exchange reaction MoO2Cl2(g) + AlH(CH3)2(g) → MoH(O)2Cl(g) + Al(CH3)2Cl(g) by transition-state theory with Eckart tunneling on ωB97M-V//ωB97X-D3(BJ) (remark: not checked against measurements; in ωB97M-V at 300 °C it's limited by collisions, so only an upper bound; overstated, as the saddle lies below the reactants) → log10 of the bimolecular rate constant in cm³/(molecule·s) at 100 °C (high-pressure limit) -9.5, log10 of the bimolecular rate constant in cm³/(molecule·s) at 200 °C (high-pressure limit) -9.4, log10 of the bimolecular rate constant in cm³/(molecule·s) at 300 °C (high-pressure limit) -9.4, log10 of the bimolecular rate constant in cm³/(molecule·s) at 400 °C (high-pressure limit) -9.4
gas-phase proton-transfer reaction TiBr4 + CH3OH → Ti(CH3O)Br3 + HBr by transition-state theory with Eckart tunneling on CCSD(T)//ωB97X-D3(BJ) (remark: the same calculation in ωB97M-V missed its lab check on rates; its basis overbinds saddles with such heavy atoms, so the barrier is probably too low) → log10 of the bimolecular rate constant in cm³/(molecule·s) at 100 °C (high-pressure limit) -17.2, log10 of the bimolecular rate constant in cm³/(molecule·s) at 200 °C (high-pressure limit) -16.4, log10 of the bimolecular rate constant in cm³/(molecule·s) at 300 °C (high-pressure limit) -15.9, log10 of the bimolecular rate constant in cm³/(molecule·s) at 400 °C (high-pressure limit) -15.5
bimolecular oxidative-addition reaction between Co(CO)2(NO)(g) and HCl(g) producing CoHCl(CO)2(NO)(g) by transition-state theory with Eckart tunneling on PW6B95-D3(BJ)//ωB97X-D3(BJ) (remark: the same calculation in ωB97M-V missed its lab check on rates; spin-contaminated; may be far slower at low pressure) → log10 of the bimolecular rate constant in cm³/(molecule·s) at 100 °C (high-pressure limit) -16.7, log10 of the bimolecular rate constant in cm³/(molecule·s) at 200 °C (high-pressure limit) -16.0, log10 of the bimolecular rate constant in cm³/(molecule·s) at 300 °C (high-pressure limit) -15.5, log10 of the bimolecular rate constant in cm³/(molecule·s) at 400 °C (high-pressure limit) -15.1
gas-phase reaction Ru(C2H5)Cp(CO) + Si(CH3)(OSiH3)3 → Ru(Si(OSiH3)3)(C2H5)(CH3)Cp(CO), second reactant: a molecular model of a methyl; surface modeled: a low-k organosilicate by transition-state theory with Eckart tunneling on ωB97M-V//ωB97X-D3(BJ) (remark: not checked against measurements; another of the model's groups binds in the highest saddle, which may lie too low; part of the path wasn't followed, so the barrier may be higher) → log10 of the bimolecular rate constant in cm³/(molecule·s) at 100 °C (high-pressure limit) -27.0, log10 of the bimolecular rate constant in cm³/(molecule·s) at 200 °C (high-pressure limit) -25.0, log10 of the bimolecular rate constant in cm³/(molecule·s) at 300 °C (high-pressure limit) -23.6, log10 of the bimolecular rate constant in cm³/(molecule·s) at 400 °C (high-pressure limit) -22.6
addition MoO2F2(g) + H2(g) → Mo(OH)2F2(g) by transition-state theory with Eckart tunneling on PW6B95-D3(BJ)//ωB97X-D3(BJ) (remark: not checked against measurements; needs a change of spin, so may be far slower; may be far slower at low pressure; a path in another spin may be far faster) → log10 of the singlet-channel high-pressure limiting rate coefficient in cm³ molecule⁻¹ s⁻¹ at 100 °C -39.1, log10 of the singlet-channel high-pressure limiting rate coefficient in cm³ molecule⁻¹ s⁻¹ at 200 °C -34.1, log10 of the singlet-channel high-pressure limiting rate coefficient in cm³ molecule⁻¹ s⁻¹ at 300 °C -30.5, log10 of the singlet-channel high-pressure limiting rate coefficient in cm³ molecule⁻¹ s⁻¹ at 400 °C -27.9
the gas-phase ligand exchange ScCl3 + SiH2I2 → ScCl2I + SiH2ClI by transition-state theory with Eckart tunneling on r2SCAN-D4//ωB97X-D3(BJ) (remark: not checked against measurements) → log10 of the bimolecular rate constant in cm³/(molecule·s) at 100 °C (high-pressure limit) -16.6, log10 of the bimolecular rate constant in cm³/(molecule·s) at 200 °C (high-pressure limit) -16.3, log10 of the bimolecular rate constant in cm³/(molecule·s) at 300 °C (high-pressure limit) -16.0, log10 of the bimolecular rate constant in cm³/(molecule·s) at 400 °C (high-pressure limit) -15.8
gas-phase reaction WF6 + Si(OCH3)(OSiH3)3 → W(OSi(OSiH3)3)F5 + CH3F, second reactant: a molecular model of a methoxy group; surface modeled: silica by transition-state theory with Eckart tunneling on PW6B95-D3(BJ)//ωB97X-D3(BJ) (remark: not checked against measurements) → log10 of the bimolecular rate constant in cm³/(molecule·s) at 100 °C (high-pressure limit) -45.7, log10 of the bimolecular rate constant in cm³/(molecule·s) at 200 °C (high-pressure limit) -39.4, log10 of the bimolecular rate constant in cm³/(molecule·s) at 300 °C (high-pressure limit) -35.2, log10 of the bimolecular rate constant in cm³/(molecule·s) at 400 °C (high-pressure limit) -32.3
the gas-phase protolysis TaI5 + HCl → TaClI4 + HI by transition-state theory with Eckart tunneling on PW6B95-D3(BJ)//ωB97X-D3(BJ) (remark: the same calculation in ωB97M-V missed its lab check on rates) → log10 of the bimolecular rate constant in cm³/(molecule·s) at 100 °C (high-pressure limit) -15.1, log10 of the bimolecular rate constant in cm³/(molecule·s) at 200 °C (high-pressure limit) -14.7, log10 of the bimolecular rate constant in cm³/(molecule·s) at 300 °C (high-pressure limit) -14.4, log10 of the bimolecular rate constant in cm³/(molecule·s) at 400 °C (high-pressure limit) -14.1
gas-phase abstraction Ir(MeCp)(chd) + NH2 → Ir(cyclo[C(CH2)CHCHCHCH])(chd) + NH3, chd: 1,3-cyclohexadiene by transition-state theory with Eckart tunneling on PW6B95-D3(BJ)//ωB97X-D3(BJ) (remark: not checked against measurements) → log10 of the bimolecular rate constant in cm³/(molecule·s) at 100 °C (high-pressure limit) -15.7, log10 of the bimolecular rate constant in cm³/(molecule·s) at 200 °C (high-pressure limit) -15.4, log10 of the bimolecular rate constant in cm³/(molecule·s) at 300 °C (high-pressure limit) -15.1, log10 of the bimolecular rate constant in cm³/(molecule·s) at 400 °C (high-pressure limit) -14.9
vapor-phase conversion of ZrCl4 and CH3 into ZrCl3 and CH3Cl by an abstraction mechanism by transition-state theory with Eckart tunneling on PBE0-D3(BJ)//ωB97X-D3(BJ) (remark: not checked against measurements) → log10 of the bimolecular rate constant in cm³/(molecule·s) at 100 °C (high-pressure limit) -25.7, log10 of the bimolecular rate constant in cm³/(molecule·s) at 200 °C (high-pressure limit) -22.1, log10 of the bimolecular rate constant in cm³/(molecule·s) at 300 °C (high-pressure limit) -20.0, log10 of the bimolecular rate constant in cm³/(molecule·s) at 400 °C (high-pressure limit) -18.6
vapor-phase conversion of WOCl4 and CH3 into WOCl3 and CH3Cl by an abstraction mechanism by transition-state theory with Eckart tunneling on ωB97M-V//ωB97X-D3(BJ) (remark: not checked against measurements; strong spin-orbit coupling is left out) → log10 of the bimolecular rate constant in cm³/(molecule·s) at 100 °C (high-pressure limit) -14.4, log10 of the bimolecular rate constant in cm³/(molecule·s) at 200 °C (high-pressure limit) -13.9, log10 of the bimolecular rate constant in cm³/(molecule·s) at 300 °C (high-pressure limit) -13.6, log10 of the bimolecular rate constant in cm³/(molecule·s) at 400 °C (high-pressure limit) -13.3
gas-phase reaction HCl + SiF(OSiH3)3 → HF + SiCl(OSiH3)3, second reactant: a molecular model of a fluoride; surface modeled: silica by transition-state theory with Eckart tunneling on PW6B95-D3(BJ)//ωB97X-D3(BJ) (remark: not checked against measurements) → log10 of the bimolecular rate constant in cm³/(molecule·s) at 100 °C (high-pressure limit) -36.4, log10 of the bimolecular rate constant in cm³/(molecule·s) at 200 °C (high-pressure limit) -31.6, log10 of the bimolecular rate constant in cm³/(molecule·s) at 300 °C (high-pressure limit) -28.4, log10 of the bimolecular rate constant in cm³/(molecule·s) at 400 °C (high-pressure limit) -26.1
gas-phase abstraction Rh(acac)3 + OH → Rh(CH3C(O)CHC(CH2)O)(acac)2 + H2O, acac: acetylacetonate by transition-state theory with Eckart tunneling on PW6B95-D3(BJ)//ωB97X-D3(BJ) (remark: not checked against measurements; overstated, as the saddle lies below the reactants) → log10 of the bimolecular rate constant in cm³/(molecule·s) at 100 °C (high-pressure limit) -11.3, log10 of the bimolecular rate constant in cm³/(molecule·s) at 200 °C (high-pressure limit) -11.6, log10 of the bimolecular rate constant in cm³/(molecule·s) at 300 °C (high-pressure limit) -11.8, log10 of the bimolecular rate constant in cm³/(molecule·s) at 400 °C (high-pressure limit) -11.9
the gas-phase protolysis TiCl4 + (CH3)3CNH2 → Ti((CH3)3CNH)Cl3 + HCl by transition-state theory with Eckart tunneling on r2SCAN-D4//ωB97X-D3(BJ) (remark: the same calculation in ωB97M-V missed its lab check on rates) → log10 of the bimolecular rate constant in cm³/(molecule·s) at 100 °C (high-pressure limit) -21.0, log10 of the bimolecular rate constant in cm³/(molecule·s) at 200 °C (high-pressure limit) -19.7, log10 of the bimolecular rate constant in cm³/(molecule·s) at 300 °C (high-pressure limit) -18.8, log10 of the bimolecular rate constant in cm³/(molecule·s) at 400 °C (high-pressure limit) -18.2
gas-phase conversion of GaF3 to Ga(SiH3)F2 via silylation by Si2H6 with release of SiH3F by transition-state theory with Eckart tunneling on r2SCAN-D4//ωB97X-D3(BJ) (remark: not checked against measurements) → log10 of the bimolecular rate constant in cm³/(molecule·s) at 100 °C (high-pressure limit) -17.3, log10 of the bimolecular rate constant in cm³/(molecule·s) at 200 °C (high-pressure limit) -16.6, log10 of the bimolecular rate constant in cm³/(molecule·s) at 300 °C (high-pressure limit) -16.2, log10 of the bimolecular rate constant in cm³/(molecule·s) at 400 °C (high-pressure limit) -15.8
gas-phase reaction CH3CH2OH + cyclo[OSiH2OSiH2OSiH2] → CH3CH2OSiH2OSiH2OSiH2OH, second reactant: a molecular model of a siloxane ring of three Si; surface modeled: silica by transition-state theory with Eckart tunneling on r2SCAN-D4//ωB97X-D3(BJ) (remark: not checked against measurements) → log10 of the bimolecular rate constant in cm³/(molecule·s) at 100 °C (high-pressure limit) -24.9, log10 of the bimolecular rate constant in cm³/(molecule·s) at 200 °C (high-pressure limit) -22.7, log10 of the bimolecular rate constant in cm³/(molecule·s) at 300 °C (high-pressure limit) -21.3, log10 of the bimolecular rate constant in cm³/(molecule·s) at 400 °C (high-pressure limit) -20.2